Simulation summary

compound, system, functional, remark, log10 of the rate constant of the reaction from the adsorbed state in s⁻¹ (250 °C)
amorphous HfO2 with 6.7 OH per nm², "reaction CoCp2 → Co(C5H5)* + C5H5* (CoCp2 = bis(cyclopentadienyl)cobalt), 1.19 nm² cell, gas at 10 Pa", transition-state theory on optB88-vdW//r2SCAN+rVV10, r2SCAN+rVV10 missed its lab check on sticking probabilities; a lower path may exist; a spin crossing wasn't calculated; a structure isn't fully relaxed; its electronic state is in doubt; one patch of a glass that a learned potential made; the path was followed in a higher electronic state; the saddle covers only part of the step; with estimated vibrations, -6.1